formula & case & functional & minimum O–Zr interatomic distance [angstrom] \\
\hline
O_Si defect in the topmost plane of the Si-terminated (021) surface of ZrSi$_2$ & axes c < a < b, O relaxes off the site & rev-vdW-DF2 & 2.19 \\